DFT results

Calculations on Ti2InN MAX phase with MS1 yield a density of states within about 0.4 eV of the Fermi level of 0.492 states/eV per atom.

Calculations on a neutral missing Ti atom (v_{Ti}) (next to 2 C and 4 N) in tetragonal HfTi3C2N2 in No. 123 (32-atom supercell, referenced to the pure elements) with DFT (r2SCAN) yield a formation energy of 4.8 eV.

With hybrid DFT (HSE06), we obtain for the (10-10) facet of trigonal CoAg2Cu3 in No. 164 (thickness t = 9.2 Å) (remark: doubtful: the cells may be in different spin or electronic states, so their differences needn't come from the stated change) a net magnetic moment of 0.3 μB/atom.

Calculations on tetragonal LaIrGeN in No. 129 with hybrid DFT (HSE06) yield a density of states within about 0.2 eV of the Fermi level of 0.212 states/eV per atom.

With DFT (PBEsol), we obtain for the (0 1 0) facet of orthorhombic SrCuCo2F8 in No. 65 (thickness t = 7.2 Å) a work function of 5.6 eV.

With MGGAC, we obtain for a neutral O interstitial in Y5InGa2 in I4/mcm (32-atom cell) a density of states within about 0.4 eV of the Fermi level of 0.610 states/eV per atom.

With DFT (r2SCAN), we obtain for the (10-10) facet of delafossite copper gallium oxide (thickness t = 6.0 Å) a surface energy of 1.8 J/m2.

Calculations on the (1 0 0) facet of tetragonal YbRu2Si2 in No. 139 (thickness t = 8.3 Å) with DFT (r2SCAN) yield a work function of 4.3 eV.